DFT results

Crystal  Symmetry  Case  Method  Remark  Result
KAu₃Ga₄  P4/mmm  -  r2SCAN+rVV10  -  ΔH_f -0.2 eV per atom
RbAuS₂  P4/mbm  -  G0W0 with the Bethe-Salpeter equation (from r2SCAN)  estimated for the indirect exciton, with the direct one at 2.16 eV  theoretical E_g^opt (G0W0+BSE) 1.76 eV
Ti₃CN₂  P3̄m1  -  r2SCAN meta-GGA  -  mean atomic volume 10 A^3/atom
copper(II) metavanadate  P1̄  -  r2SCAN+U  -  mean atomic volume 12 A^3/atom
ordered Ag₂Se₂.₅S₀.₅  Pmmn  -  r2SCAN meta-GGA  -  ρ 5.98 g/cm3; energy relative to competing phases 104 meV atom⁻¹; E_coh 2.70 eV per atom; DOS at the Fermi level 0.64 per eV per atom
D019 yttrium trialuminide  -  (303̄1) facet  r2SCAN meta-GGA  -  work function 3.8 eV
Sc₅GeS₅  C2/m  -  r2SCAN meta-GGA  -  ρ 3.48 g/cm3; energy relative to competing phases 6 meV atom⁻¹; E_coh 5.50 eV per atom; DOS at the Fermi level 0.21 per eV per atom
V₃Mo₃Si₂  R32  -  r2SCAN meta-GGA  -  clean-limit London penetration depth (r2SCAN, with any spin-orbit correction) 74 nm; ξ_clean 2289 nm; product λ⟨ω²⟩ of EPC constant and mean square phonon frequency in r2SCAN, with any SOC correction 334 meV²; α²F-weighted log-average phonon energy from r2SCAN, including any correction for SOC 29.2 meV